Computed values

[r2SCAN+rVV10] C19H13Cl2NO2S (#2): mean atomic volume = 10.9 Å³ per atom
[r2SCAN+rVV10] K3U2PuS6 (#12): magnetic moment on the uranium atom = 2.50 Bohr magnetons, magnetic moment on the plutonium atom = 4.91 Bohr magnetons
[r2SCAN+U] VWO4 (Pna21): magnetic moment on the vanadium atom = 1.52 Bohr magnetons, magnetic moment on the tungsten atom = 0.50 Bohr magnetons
[r2SCAN] CoPt (Cmcm): logarithmic volume derivative of the magnetic moment = 0.29, B = 232 GPa
[r2SCAN] Mg8AuAl2 (#71): R(450 nm) = 81 %, R(550 nm) = 79 %, R(633 nm) = 77 %, R(650 nm) = 76 %
[r2SCAN] ZrCrPt6 (#123): Cr–Pt nearest-neighbor distance = 2.78 Å, Pt–Pt nearest-neighbor distance = 2.78 Å, Zr–Pt nearest-neighbor distance = 2.80 Å
[r2SCAN] Ti4FeZn3 (#123): largest local spin moment inside an integration sphere = 1.65 Bohr magnetons
[r2SCAN] TiPd5Ag2 (#139): ⟨q_Bader⟩(Ti) = 1.60 e, ⟨q_Bader⟩(Pd) = -0.35 e, ⟨q_Bader⟩(Ag) = 0.08 e
[r2SCAN+U] Rb4CdPu3O12 (Im-3m): distance to the convex hull = 20 meV atom⁻¹, volumetric mass density = 7.24 g/cm3
[r2SCAN+rVV10 shifted to the HSE06 gap] CsNaThCl6 (P-31c): long-wavelength index of refraction = 1.58, optical permittivity ε_opt = 2.51, index of refraction at 589 nm = 1.60, long-wavelength refractive-index anisotropy = 0.001, birefringence (λ = 589 nm) = 0.002, νd = 46
[r2SCAN] Na2NiH5 (#123): partial DOS of Ni 3d states at EF per eV and Ni atom = 0.25, partial DOS of H 1s states at EF per eV and H atom = 0.055
[r2SCAN] K2RhCl2F4 (I4/mmm): effective DOS Nv (T = 300 K) = 2.2e+20 cm^-3, ΔE to next VB (same spin) = 0.00 eV, absolute energy difference between the majority- and minority-spin VBMs = 0.23 eV